## NiSi [Pnma], MnP-type structure, axes b < a < c, in shear on (001) along [010], other stresses relaxed
DFT-r2SCAN results
small-strain shear modulus: 121 GPa

## RuAl [Pm3̄m], fully relaxed (001)[100] shear deformation
DFT-r2SCAN results
small-strain shear modulus: 134 GPa

## Ta [Im3̄m], fully relaxed (110)[11̄1] shear deformation
DFT-r2SCAN results
small-strain shear modulus: 56 GPa

## MgO [Fm3̄m], fully relaxed (111)[112̄] shear deformation
DFT-r2SCAN results
small-strain shear modulus: 124 GPa

## AlN [P63mc], wurtzite structure, in shear on (0001) along [2-1-10], other stresses relaxed
DFT-r2SCAN results
small-strain shear modulus: 124 GPa

## LiNbO₃ [R3c], LiNbO₃-type crystal, [11̄00] shear loading on (112̄0), cell otherwise free to relax
DFT-r2SCAN results
small-strain shear modulus: 71 GPa

## Cu [Fm-3m], in shear on (111) along [11-2], other stresses relaxed
DFT-r2SCAN results
small-strain shear modulus: 38 GPa

## Ru [P6₃/mmc], fully relaxed (0001)[11̄00] shear deformation
DFT-r2SCAN results
small-strain shear modulus: 199 GPa

## Ir [Fm3̄m], fully relaxed (111)[112̄] shear deformation
DFT-r2SCAN results
small-strain shear modulus: 214 GPa

## W [Im3̄m], fully relaxed (110)[11̄0] shear deformation
DFT-r2SCAN results
small-strain shear modulus: 183 GPa

## InP [F4̄3m], fully relaxed (001)[100] shear deformation
DFT-r2SCAN results
small-strain shear modulus: 46 GPa

## Si [Fd3̄m], fully relaxed (111)[11̄0] shear deformation
DFT-r2SCAN results
small-strain shear modulus: 61 GPa